Simulation summary

When neutral Al on the Ga site in ordered TiMnRhGa₀.₅Al₀.₅ in P4̄m2, No. 115 (cell size N_atoms = 32) is calculated with r2SCAN+rVV10 (remark: doubtful: the cells may be in different spin or electronic states, so their differences needn't come from the stated change), the density of states within about 0.4 eV of the Fermi energy is 0.541 states/eV per atom, the DOS spin polarization near EF is -60.36 %, the total spin magnetic moment of the cell is 8.257 μB and the max. atomic spin moment ms is 1.666 μB.

When a neutral Si vacancy in YbPd2Si2 in I4/mmm (25-atom cell) is calculated with MS-B86bl, the density of states within about 0.4 eV of the Fermi energy is 0.495 states/eV per atom.

When a neutral Ni vacancy defect (site 2 of 2) in TaNi₆Ga in P6̄m2, No. 187 (cell size N_atoms = 24) is calculated with r2SCAN+rVV10, the density of states within about 0.4 eV of the Fermi energy is 0.597 states/eV per atom.

When Pb incorporated on the Mo sublattice in Ti₃Mo₃Al₂ in R32, No. 155 (1 out of 12) is calculated with PBEsol, the density of states within about 0.4 eV of the Fermi energy is 0.985 states/eV per atom.

When Y₃Pd₃Si₂Ge in P6̄2m, No. 189 is calculated with PBEsol, the density of states within about 0.4 eV of the Fermi energy is 0.525 states/eV per atom.

We ran HSE12s on K substituting for Sr in Sr2Ca2Au in C2/m (1 in 12) (remark: doubtful: the cells may differ in a second way, such as a distortion that only some of them made, so their differences needn't come from the stated change) and found that its density of states within about 0.4 eV of the Fermi energy is 0.830 states/eV per atom.

We ran r²SCAN on NiAs-type PtSn in P6₃/mmc, No. 194 and found that its density of states within about 0.4 eV of the Fermi energy is 0.360 states/eV per atom.

When Co4PtNi15 in P4/mmm is calculated with PBEsol, the density of states within about 0.4 eV of the Fermi energy is 1.381 states/eV per atom, the DOS spin polarization near EF is -67.70 % and the max. atomic spin moment ms is 1.766 μB.

When Ni incorporated on the Pd sublattice (site 1 of 2) in Pd₄Al in P2₁3, No. 198 (x_Ni = 3.12%) is calculated with v2-sregTM, the density of states within about 0.4 eV of the Fermi energy is 0.710 states/eV per atom.

We ran v2-sregTM on V substituting for Al in Co2FeAl in Fm-3m (12.5% V) and found that its density of states within about 0.4 eV of the Fermi energy is 0.332 states/eV per atom, its DOS spin polarization near EF is 28.25 %, its total spin magnetic moment of the cell is 41.86 μB and its max. atomic spin moment ms is 2.818 μB.

We ran r²SCAN on Lu incorporated on the Yb sublattice (3-fold site) in Yb₅Cu₂Cd in Fmmm, No. 69 (1 out of 20) and found that its density of states within about 0.4 eV of the Fermi energy is 0.592 states/eV per atom.

When Al incorporated on the Zn sublattice in Nb₂CuZn₃ in P6₃/mmc, No. 194 (1 out of 18) is calculated with r²SCAN, the density of states within about 0.4 eV of the Fermi energy is 0.781 states/eV per atom.